DFT results

crystal & space group & case & theory & mean in-plane stress, positive in tension [GPa] \\
\hline
Sn4SSeTe2 & R3m & +2.4% biaxial strain in the (11-20) plane & PBEsol & 1.615 \\